lutetium thallium carbide Lu3TlC [Pm-3m], La(Lu), 1/24 substitution | HSE12s | DOS within ~0.4 eV of E_F: 0.120 states/eV per atom
ordered InP0.5As0.5(110) surface [Pca2_1], 10.3-Å-thick slab | AM05 | ionization potential (IP): 4.51 eV
Nb4AlSiC2(11-20) surface [P-6m2], 6.3-Å-thick slab | PBEsol | γ_surf: 2.78 J/m2
A15 Mo3Pt [Pm-3n], Pd substituting for Mo, 8.33% Pd | PBEsol (remark: doubtful) | DOS within ~0.4 eV of E_F: 0.849 states/eV per atom
mercury lead telluride HgPb3Te4 [Pm-3m] | MS2 | cell volume per atom: 31.9 Å^3/atom
iridium manganese telluride Ir2MnTe6 [C2/m] | HSEsol | net spin moment: 0.39 μ_B/atom
LaYAg2 intermetallic [Fm-3m], (110) facet, 13.0-Å-thick slab | LDA | DOS within ~0.2 eV of E_F: 1.075 states/eV per atom
FePd6Zn5 [C2/m], (100) surface, 6.5 Å film | optB88-vdW | DOS within ~0.2 eV of E_F: 0.458 states/eV per atom | spin polarization around the Fermi energy: -34.39 % | max. atomic spin moment m_s: 3.175 μB
CoAl5 intermetallic [I4/mcm], neutral V(Co), 24 atoms per supercell | r²SCAN | avg. 1NN radial relaxation around the defect (+ outward, − inward): 0.024 Å | max. displacement of host atoms: 0.066 Å
ZrPtSSe3 [Cm] | rVV10 | cell volume per atom: 23.7 Å^3/atom
B-type Sc2O3 [C2/m], vanadium-on-Sc substitution (site 3 of 3), 1/12 substitution | revM11 (remark: doubtful) | calculated largest E_g near the Fermi energy: 9.954 eV [experiment: undoped Sc2O3 (Ia-3): band gap = 5.7 eV]
zirconium titanium nitride Zr5TiN6 [P-3m1], neutral V(N) (site 1 of 3), 36 atoms per supercell | HSE06 | DOS within ~0.4 eV of E_F: 0.307 states/eV per atom
SnC5Si2 [I-4] | r²SCAN | density ρ: 4.750 g/cc | avg. NN distance r_NN: 1.768 Å | cell length a: 4.349 Å | c: 8.683 Å | mean nearest-neighbour (NN) distance of carbon for a coordination number of 4: 1.845 Å
TiMo2TaSe8 [Pmm2], Sb substituting for Mo (site 2 of 2), 1 in 8 | MS-PBEl (remark: doubtful: it includes the strain energy of another functional's geometry) | substitutional energy: 2.50 eV
TiMo2 intermetallic [I4/mmm], (110) facet, 11.0-Å-thick slab | HSE06 | calculated bandgap: 0.00 eV
IrCo6Ni5 [Cmmm], Pd substituting for Co (next to 4 Co, 2 Ir and 6 Ni), 1 in 18 | PBEsol | DOS within ~0.4 eV of E_F: 1.218 states/eV per atom | spin polarization around the Fermi energy: -49.60 % | net spin magnetisation per cell: 39.88 μB | max. atomic spin moment m_s: 1.728 μB